| formula | symmetry | functional | remark | average electron effective mass [m0] |
|---|---|---|---|---|
| As1 Ba2 I1 | R3m, no. 160 | TASK | - | 0.58 |
| Ca1 O6 Sn1 W1 | P312, no. 149 | LDA | - | 0.62 |
| Ca6Sn2O | Fm-3m | r²SCAN | - | 0.13 |
| KAg2PO3S | Cm | GGA-PBEsol | - | 0.31 |
| Nb1 O4 Y1 | I4₁/amd, no. 141 | LDA | - | 0.96 |
| NaAlSbH | R3m | r²SCAN | - | 0.34 |
| Mg1 Pb3 S4 | C2/m, no. 12 | r²SCAN | - | 0.27 |
| Br1 Cl3 Li2 Mg1 | Amm2, no. 38 | BLYP | - | 0.38 |
| As2 Fr2 Ga2 O1 | C2/m, no. 12 | BEEF-vdW | doubtful | 0.15 |
| O8 Sc3 Y1 | Cm, no. 8 | TM | - | 1.51 |
| B2 N1 P1 | I4̄2d, no. 122 | vdW-DF2 | doubtful | 0.43 |
| Al1 As5 In4 | I4̄m2, no. 119 | r²SCAN | - | 0.04 |
| Ba5 O2 S4 Sr1 | C2/m, no. 12 | r²SCAN | doubtful | 0.48 |
| Ba3 La1 O9 Y3 | R3, no. 146 | r²SCAN+D3(BJ) | - | 0.48 |
| Be1 S3 Se2 Zn4 | R3m, no. 160 | PBEsol+D3(BJ) | - | 0.17 |
| MgPbP2O8 | C2/m | WC | doubtful | 0.85 |
| S5 Te3 Zn8 | P3m1, no. 156 | EV93 | - | 0.20 |
| Ba1 Ge2 O5 | P1̄, no. 2 | r²SCAN | - | 0.34 |
| O6 Ti1 Y2 Zn1 | R3̄, no. 148 | HSE | doubtful | 2.05 |
| InGa3AlAs2Sb3 | Cm | r²SCAN | - | 0.04 |
| Fr1 Sc1 Se2 | P6₃/mmc, no. 194 | r²SCAN | - | 0.58 |
| BiSAt | P21/m | rVV10 | - | 0.19 |
| Hf2 O8 Si1 Sn1 | Cmm2, no. 35 | GGA-PBEsol | - | 0.47 |
| Br3 K2 Na1 | I4/mmm, no. 139 | HSE | - | 0.37 |
| Al1 Br4 Cl2 Lu1 | C2, no. 5 | r²SCAN+D3(BJ)-ATM+SOC | doubtful | 0.81 |
| LiReO4 | I-4 | mBEEF | doubtful | 3.22 |
| Au1 Cs1 Hg1 Te2 | Cmme, no. 67 | vdW-DF-cx | - | 0.37 |
| Ag2Al2STe2Se | C2 | TASK | - | 0.24 |
| Sc4In3N7 | R3m | GGA-PBEsol | - | 0.50 |
| Lu1 O6 Sc3 | P3m1, no. 156 | GGA-PBEsol | - | 1.06 |
| Cd2Hg3SSeTe3 | Cm | HISS | - | 0.06 |
| As1 Be1 Na1 | P4/nmm, no. 129 | r²SCAN | doubtful | 0.37 |